crystal & system & functional & remark & E$_{B}$(C 1s) (adsorbate-free surface E$_{vac}$ = 0, calibrated to one experimental line) [eV] \\
\hline
hydroxylated α-Al2O3(0001), with 5.1 terminal OH and 5.1 bridging OH per nm² & C atom (bonded to H and 2 C) of intact adsorbed acetylacetone (enol), coverage 0.73 per nm² & PBEsol ΔSCF on r2SCAN+rVV10 geometries & a bond of the surface opens & 290.87 \\